Simulation summary

1. orthorhombic Ce2N2Cl5 (No. 65): PBEsol+D3(BJ)-ATM calculated band-gap energy 0.00 eV
2. Li5HCl4 (I4/mmm): HSE03 calculated band-gap energy 5.64 eV